First-principles data

Task: estimate the DFT-HSE06 result for ordered TiS<sub>1.75</sub>Te<sub>0.25</sub> (space group No. 160).
Answer: bulk modulus B 48 GPa

Task: estimate the DFT-r2SCAN result for Ba<sub>2</sub>Cd<sub>2</sub>As<sub>2</sub>O (space group No. 139).
Answer: bulk modulus B 47 GPa

Task: estimate the DFT-HSE06 result for ScRh<sub>3</sub>B<sub>2</sub> (space group No. 191).
Answer: bulk modulus B 242 GPa

Q: What does DFT-HSE06 give for ordered PbSi<sub>0.5</sub>Ge<sub>1.5</sub> (space group No. 8)?
A: The bulk modulus B is 52 GPa.

Q: What does DFT-PBEsol give for MgTi<sub>2</sub>Sn (space group No. 123)?
A: The bulk modulus B is 98 GPa.

Q: What does DFT-PBEsol give for Rb5AgO2Te (space group P4/mmm)?
A: The bulk modulus B is 22 GPa.

Q: What does MACE-MPA-0 (machine-learned potential) give for Ta<sub>4</sub>Re (space group No. 166)?
A: The bulk modulus B is 280 GPa.

Task: estimate the DFT-PBEsol result for Al3Au2Zn (space group P4/mmm).
Answer: bulk modulus B 109 GPa